Simulation summary

[r2SCAN+rVV10] chalcopyrite silver indium selenide (I-42d, tetragonal): formation energy = -0.50 eV per atom [lab value: formation enthalpy -241.8 kJ/mol, or -0.6265 eV/atom]
[r2SCAN+rVV10] Na3LaBi2 (P-3m1, trigonal): net magnetic moment = 0.00 μB per atom
[HSE] OsInGa2 (P42/mnm, tetragonal): calculated least direct gap = 0.85 eV
[GGA-PBE] CaGa4As4 (P-3m1): net magnetic moment = 0.00 μB per atom
[r²SCAN] BaSrHf2O6 (Imm2, orthorhombic): density = 7.95 g/cm³, energy above competing phases = 13 meV/atom, cohesive energy = 7.00 eV/atom
[r2SCAN+rVV10] RbFe2Br2F5 (I4/mmm, tetragonal): shear modulus = 22.1 GPa, Young's modulus = 54.9 GPa
[r²SCAN] hexagonal terbium hydroxide: formation energy = -2.12 eV per atom
[r²SCAN] Lu4RhCd (F-43m): volume = 24.2 Å³ per atom
[GGA-PBE] Y2Fe3Pt (R-3m, rhombohedral): density = 8.78 g/cm³, energy above competing phases = 74 meV/atom, cohesive energy = 5.17 eV/atom, states at Fermi level = 0.65 per eV per atom
[HSE] Li2Ge2O5 (Ccc2): calculated band gap = 5.33 eV
[r²SCAN] LiPb2F5 (I41/a, tetragonal): volume = 14.1 Å³ per atom
[HSE] CsB2F7 (C2, monoclinic): volume = 19.8 Å³ per atom
[r²SCAN] CsS (P-62m, hexagonal): net magnetic moment = 0.00 μB per atom
[r2SCAN+U, with Eu²⁺ and U = 5 eV] CaEu3S4 (Pm-3m, cubic): position of the lowest empty 4f level by r2SCAN+U = 11.1 eV, position of the highest filled 4f level by r2SCAN+U = 0.9 eV
[a learned potential, on a structure that the potential relaxed and DFT didn't] Li2Co2GaGe (P3m1): volume by a learned potential, on a structure that it relaxed and DFT didn't = 11.98 Å³ per atom, formation energy by a learned potential, on a structure that it relaxed and DFT didn't = -0.219 eV per atom, energy above rivals by a learned potential, on a structure that it relaxed and DFT didn't = 89 meV per atom
[r²SCAN] CaCu2Ge2 (I4/mmm, tetragonal): formation energy = -0.41 eV per atom